Simulation summary

compound & space group & system & functional & remark & result & lab value \\
\hline
Ag1 O2 Y1 & P6$_{3}$/mmc, No. 194 & n-type conduction & HSE06 + spin-orbit coupling & - & thermoelectric power at 900 K and a carrier density of 1e+21 cm⁻³ -89 μV/K & - \\
SrLa2Ir & R3m & - & r2SCAN & - & logarithmic derivative of the magnetic moment with respect to volume -1.22; bulk modulus 22.4 GPa & - \\
Al4 Cu1 Fe3 & P4/mmm, No. 123 & - & r2SCAN & - & real part of the dielectric function at 633 nm -1.2 & - \\
Na2PtIr2S6 & C2/m & - & r2SCAN & - & magnitude of the Ir quadrupole coupling constant 218 MHz; highest Ir NQR frequency 110 MHz & - \\
Ta$_{3}$AlC$_{2}$ MAX phase & - & n-type conduction & r²SCAN + spin-orbit coupling & The undoped crystal's own electrons and holes change the coefficient by 10 μV/K or more up to 10²⁰ per cm³ at 300 K, up to 10²¹ at 600 K and up to 10²¹ at 900 K, and the second set's often at heavier doping and lower temperature too. Those values hang on the overlap, and on giving electrons and holes the same relaxation time. r2SCAN can close a real gap. HSE06 gives these bands no gap & largest ratio of power factor to scattering time at 300 K 13 ×10¹⁰ W/(m K² s); largest ratio of power factor to scattering time at 600 K 34 ×10¹⁰ W/(m K² s); largest ratio of power factor to scattering time at 900 K 40 ×10¹⁰ W/(m K² s) & - \\
Ba5Bi2OTe & P4/mmm & electrons & HSE06 + spin-orbit coupling & - & maximum S²σ/τ at 300 K for abs(S) ≥ 100 μV/K 2.4 ×10¹⁰ W/(m K² s); maximum S²σ/τ at 600 K for abs(S) ≥ 100 μV/K 8.5 ×10¹⁰ W/(m K² s) & - \\
As1 Ca3 N1 & Pnma, No. 62 & vanadium incorporated on the Ca sublattice, site 4c at 0.01 0.25 0.04 & r²SCAN with HSE06 band edges & - & transition level ε(+3/+2) measured from the VBM 0.14 eV & - \\
Ir2 Mg1 Nb1 & P4/mmm, No. 123 & - & r2SCAN & - & zz component of the Ir electric-field-gradient tensor in its principal axis system 12.1 ×10²¹ V/m²; EFG asymmetry parameter η at the Ir site 0.00; magnitude of the Ir quadrupole coupling constant 239 MHz; highest Ir NQR frequency 120 MHz & - \\
baddeleyite-type titanium(IV) oxide & - & F incorporated on the O sublattice ($\mathrm{F_{O}}$), site 4e at 0.44 0.18 0.65 & DD-RSH-CAM & further charges may be stable & transition level ε(+1/0) measured down from the CBM 0.98 eV & - \\
silicon(IV) oxide (SiO$_{2}$) & I-42d, No. 122 & at 300 K & r2SCAN & - & phonon thermal conductivity along the a axis 18 W m⁻¹ K⁻¹; phonon thermal conductivity along b 18 W m⁻¹ K⁻¹; κ$_{lat}$ (c axis) 14 W m⁻¹ K⁻¹ & SiO2 (low quartz, P3121): thermal conductivity 6 W/(m K) (single crystal, in the basal plane, 298 K); SiO2 (quartz, P3121): thermal conductivity 10 W/(m K) (single crystal, along c, 300 K) \\
P2 Sn1 & Pa-3, No. 205 & - & r2SCAN & - & E_above_hull 4 meV/atom & - \\
K2MnCl5 & I4mm & - & r²SCAN + spin-orbit coupling & - & Mn orbital moment for magnetization along the c axis -0.007 μ_B; orbital magnetic moment of manganese with spins along the a axis 0.006 μ_B & - \\
ZnGaON & Pca21 & Al on Zn's site, in equilibrium with the phases into which the crystal would decompose & r²SCAN with HSE06 band edges & - & defect formation energy E^f for a mid-gap Fermi level 0.03 eV & - \\
Au3 Ir2 La6 Pt1 & C2/m, No. 12 & - & r2SCAN & - & zz component of the Ir electric-field-gradient tensor in its principal axis system -5.52 ×10²¹ V/m²; EFG asymmetry parameter η at the Ir site 0.15; magnitude of the Ir quadrupole coupling constant 109 MHz; highest Ir NQR frequency 54.7 MHz; zz component of the Pt electric-field-gradient tensor in its principal axis system -5.34 ×10²¹ V/m²; EFG asymmetry parameter η at the Pt site 0.28 & - \\
C$_{8}$H$_{9}$N$_{3}$O & P-1, No. 2 & - & r²SCAN+rVV10 shifted to the HSE06 gap & - & Abbe number V$_{d}$ 8.0 & - \\
Al1 As1 Ga1 Sb1 & R3m, No. 160 & - & HSE06 + spin-orbit coupling & - & thermopower S (undoped, a direction, 300 K) -35 μV/K; thermopower S (undoped, a direction, 600 K) -43 μV/K; thermopower S (undoped, a direction, 900 K) -47 μV/K; intrinsic Seebeck coefficient along the c axis at 300 K -127 μV/K; intrinsic Seebeck coefficient along the c axis at 600 K -116 μV/K; intrinsic Seebeck coefficient along the c axis at 900 K -98 μV/K & - \\
barium tetrapolyphosphate (Ba$_{3}$P$_{4}$O$_{13}$) & P-1, No. 2 & at 300 K & r2SCAN & - & percent of heat-carrying phonon scattering due to four-phonon processes 15; off-diagonal contribution to lattice thermal conductivity in percent 38 & - \\
Ge1 Se1 Sn4 Te4 & R3m, No. 160 & hole carriers & r²SCAN + spin-orbit coupling & The undoped crystal's own electrons and holes change the coefficient by 10 μV/K or more up to 10¹⁸ per cm³ at 300 K, up to 10¹⁹ at 600 K and up to 10²⁰ at 900 K, and the second set's often at heavier doping and lower temperature too. Those values, of which some even have their sign reversed, hang on the gap, and on giving electrons and holes the same relaxation time. r2SCAN usually makes a gap too narrow. HSE06 gives these bands a gap of 0.17 eV & thermoelectric power at 900 K and a carrier density of 1e+18 cm⁻³ -15 μV/K & - \\
Na3GdF7 & P1 & - & HSE06 & - & calculated bandgap energy 2.56 eV & - \\
Ca6 N1 Si2 & Fm-3m, No. 225 & - & r2SCAN & - & formation enthalpy -0.64 eV/atom & - \\
Cr2IrAl2B2 & Cmmm & - & r2SCAN & - & Curie–Weiss θ 47 K & - \\
F6 Na1 Rb2 Zn1 & Fm-3m, No. 225 & - & HSE06 & - & largest sphere-integrated Zn moment magnitude 0.30 μ_B; largest sphere-integrated F moment magnitude 0.12 μ_B & - \\
Ca2 Sr1 Zn1 & Immm, No. 71 & - & r2SCAN & - & magnitude of the Ca quadrupole coupling constant 1.57 MHz; highest Ca NQR frequency 0.336 MHz; EFG asymmetry parameter η at the Zn site 0.44 & - \\
Ca1 Ru1 Zn1 & Imma, No. 74 & - & r2SCAN & - & bandwidth of hyperbolic dispersion 0.00 eV & - \\
Br2 Cl6 Na1 & C2/c, No. 15 & - & r²SCAN+rVV10 & - & formation enthalpy -0.52 eV/atom & - \\
HoAuGe & P63mc & 197Au Mössbauer spectrum & r2SCAN & - & Au Mössbauer ΔE$_{Q}$ 1.69 mm/s; zz component of the Au electric-field-gradient tensor in its principal axis system 15.9 ×10²¹ V/m²; EFG asymmetry parameter η at the Au site 0.00 & - \\
As1 Cr1 O6 Sr1 & P312, No. 149 & - & r²SCAN+U & - & Sr RMS displacement per axis at 298 K 0.091 Å; Cr RMS displacement per axis at 298 K 0.073 Å; As RMS displacement per axis at 298 K 0.072 Å; O RMS displacement per axis at 298 K 0.088 Å & - \\
Ni2 Pt3 Sr1 & P6/mmm, No. 191 & - & r²SCAN + spin-orbit coupling & - & orbital magnetic moment of nickel with spins along the a axis 0.020 μ_B & - \\
O-In-Ga-Zn glass (14.3 at.% In, 14.3 at.% Ga and 14.3 at.% Zn, balance O) & - & point defect Ni_Zn & HSE06 & this method failed its lab check; a learned potential made the glass & σ[ε(+1/0)] over sites, level referenced to the VBM 0.36 eV & - \\
Ba2 Hf3 O8 & C2/m, No. 12 & Hf on the Ba site ($\mathrm{Hf_{Ba}}$) & r²SCAN with HSE06 band edges & - & no-phonon line energy for hole trapping by the defect in charge state 0 4.80 eV; Franck–Condon relaxation energy on hole trapping by the 0 charge state 0.91 eV; mean phonon energy ħω for hole capture at q = 0 46 meV; classical hole capture barrier (q = 0) 4.17 eV; PL band maximum ħω_max for radiative capture of a VBM hole in charge state 0 3.89 eV; full width at half maximum of the emission band at 300 K for hole capture at charge 0 0.57 eV & - \\
silver metagermanate (Ag$_{2}$GeO$_{3}$) & P2$_{1}$2$_{1}$2$_{1}$, No. 19 & - & HSE06 + spin-orbit coupling & - & intrinsic Seebeck coefficient at 600 K with DOS scattering -1088 μV/K & - \\
tin diselenide/zirconium triselenide bilayer & - & - & r²SCAN+rVV10 & - & potential step due to the interface dipole 0.095 eV & - \\